Simulation summary

Q: What does PET-OMAD-S (machine-learned potential) give for SbGa$_{3}$Al$_{2}$N$_{6}$ (P3m1) (remark: without LO-TO splitting)?
A: The highest Γ-point phonon frequency is 741 cm-1.

Task: estimate the vdW-DF-C09 result for MgGeN$_{2}$ (R$\bar{3}$m) ((0001)-plane biaxial strain: -1%) (remark: without LO-TO splitting).
Answer: highest Γ-point phonon frequency 674 cm-1

Task: estimate the GGA-PBEsol result for Ga3AlP4 (Pmm2) (+2.25% shear strain between [100] and [010]) (remark: without LO-TO splitting).
Answer: highest Γ-point phonon frequency 442 cm-1

Task: estimate the PET-OMAD-S (machine-learned potential) result for delta1-MoN (remark: without LO-TO splitting).
Answer: highest Γ-point phonon frequency 486 cm-1

Task: estimate the GGA-PBE result for CdZn$_{2}$S$_{3}$ (Imm2) ((100)-plane biaxial strain: -0.5%) (remark: without LO-TO splitting).
Answer: highest Γ-point phonon frequency 314 cm-1

Task: estimate the PET-OMat-S (machine-learned potential) result for Zn$_{4}$HgSnS$_{6}$ (P$\bar{3}$m1) (remark: without LO-TO splitting).
Answer: highest Γ-point phonon frequency 270 cm-1

Task: estimate the PET-OMat-S (machine-learned potential) result for Ga$_{2}$CS (R3m) (under uniaxial strain of -2% in the [0001] direction) (remark: without LO-TO splitting).
Answer: highest Γ-point phonon frequency 615 cm-1

Q: What does GFN1-xTB (tight binding) give for CuPt-ordered GaP$_{0.5}$As$_{0.5}$ ((0001)-plane biaxial strain: +1.5%) (remark: without LO-TO splitting)?
A: The highest Γ-point phonon frequency is 301 cm-1.

Q: What does GGA-PBE give for TiBiO3 (Pm-3m) (remark: without LO-TO splitting)?
A: The highest Γ-point phonon frequency is 503 cm-1.

Q: What does MACE-MPA-0 (machine-learned potential) give for Sr$_{2}$FeNiO$_{6}$ (P4/mmm) (remark: without LO-TO splitting)?
A: The highest Γ-point phonon frequency is 468 cm-1.

Q: What does r²SCAN give for fluorite-type PtIn$_{2}$ (remark: without LO-TO splitting)?
A: The highest Γ-point phonon frequency is 137 cm-1.

Task: estimate the GGA-PBEsol result for rock salt CaTe (under uniaxial strain of -1% in the [001] direction) (remark: without LO-TO splitting).
Answer: highest Γ-point phonon frequency 175 cm-1

Task: estimate the GGA-PBEsol result for NaInSe$_{2}$ (R$\bar{3}$m) (under uniaxial strain of +1.2% in the [1$\bar{1}$00] direction) (remark: without LO-TO splitting).
Answer: highest Γ-point phonon frequency 199 cm-1

Q: What does PET-OMAD-S (machine-learned potential) give for Sr2ScTaO6 (P4/mmm) (remark: without LO-TO splitting)?
A: The highest Γ-point phonon frequency is 786 cm-1.

Q: What does PET-OMat-S (machine-learned potential) give for Co$_{6}$ZrSnGe$_{5}$ (P$\bar{6}$m2) (remark: without LO-TO splitting)?
A: The highest Γ-point phonon frequency is 352 cm-1.

Task: estimate the GGA-PBEsol result for a two-dimensional crystal of GeSc$_{2}$Te$_{4}$ (remark: without LO-TO splitting).
Answer: highest Γ-point phonon frequency 256 cm-1